Simulation summary

Q: What does r2SCAN give for GeSnY in Cmcm?
A: The optical absorption per unit volume of a small spherical particle in water between 400 and 700 nm is 15 μm²/μm³ and the optical absorption per unit volume of a small spherical particle in water between 700 and 1350 nm is 5.7 μm²/μm³.

Q: What does r2SCAN give for Ga₁₁Ti₄Zn in P4mm?
A: The optical absorption per unit volume of a small spherical particle in water between 400 and 700 nm is 9.3 μm²/μm³ and the optical absorption per unit volume of a small spherical particle in water between 700 and 1350 nm is 3.8 μm²/μm³.